## Pb3Sn2HgTe6 (space group #12)
r2SCAN results
mean atomic volume: 32.9 Å³/atom

## Ta4N3 (space group I4/mmm), +0.8% uniaxial strain along [001]
r2SCAN results
cell parameter a: 4.374 Å
cell parameter along the c axis: 8.646 Å
density ρ: 15.38 g/cm³
⟨dNN⟩: 2.174 Å
min. Ta–1NN distance: 2.161 Å
d_max from Ta to its first coordination shell: 2.320 Å

## NaGeH (space group #11)
r2SCAN results
lowest ω_opt(Γ) (< 0 if imaginary): 115.2 cm^-1

## Li2SnI6 (space group #148)
r2SCAN+rVV10+SOC results
electron band mass: 1.30 m_e

## Ag2ZnSnS4 (space group #121), +1.5% biaxial strain parallel to (001), zero out-of-plane strain
PBEsol results
remark: without LO-TO splitting
ω_max(Γ): 315 cm^-1

## B2PAs (space group #122)
PBEsol on HSE06 bands + spin-orbit coupling results
direction-averaged μe at 300 K: 1748 cm²/(V s)
electron mobility (⊥ c, 300 K): 2372 cm²/(V s)
300 K electron mobility along the crystallographic c-axis: 499.3 cm²/(V s)
isotropically averaged hole mobility (T = 300 K): 1461 cm²/(V s)
hole mobility in the ab plane at 300 K: 1462 cm²/(V s)
μh,c (300 K): 1459 cm²/(V s)

## Ag2AcScSe4 (space group P2/m)
r2SCAN results
theoretical band gap: 1.32 eV

## CoPt4Ni (space group #123)
PBEsol+SOC results
magnetic moment per atom: 0.60 μ_B/atom

## ScCdNi4 (space group #216), +1% [001] uniaxial strain
MACE-MPA-0 (machine-learned potential) results
lowest ω_opt(Γ) (< 0 if imaginary): 113.3 cm^-1

## Ti4S2Se5Te (space group P3m1)
r2SCAN results
remark: doubtful: it includes the strain energy of another functional's geometry
formation energy: -1.29 eV per atom

## ordered Mg0.6Zn0.4S0.6Se0.4 (space group #8)
PBEsol results
direction-averaged hole mass mh (harmonic mean): 0.500 m_e
highest Γ-point phonon frequency of the simulation cell: 358.7 cm^-1
ΔH_mix relative to Zn5S3Se2 (Cm) and Mg5S3Se2 (Cm): 20.15 meV/atom

## Mo3AsP2 (space group #187)
PET-OMat-S (machine-learned potential) results
formation energy: -0.53 eV per atom

## NaNiTiS4 (space group #8), under 2.5 GPa
r2SCAN results
theoretical band gap: 0.00 eV

## Y3HfCu2 (space group #123)
PBEsol results
lowest ω_opt(Γ) (< 0 if imaginary): 67.03 cm^-1

## BaBe2As2 (space group #139), in the unit cell of BaBe2P2
LDA results
N(E) within ~0.2 eV of EF: 0.068 states/eV per atom

## Ag6AsPS8 (space group #6)
HSE06 results
theoretical lowest direct band-gap energy E_dir: 1.827 eV